DFT results

| compound | space group | case | theory | calculated largest eigenvalue gap in the neighborhood of the Fermi level [eV] | calculated occupied-unoccupied gap [eV] |
|---|---|---|---|---|---|
| orthorhombic SeO₂ | No. 26 | P incorporated on the Se sublattice (PSe) (site 2 of 2), sublattice concentration 1/8 | GW (G0W0@r²SCAN) | 3.892 | 3.892 |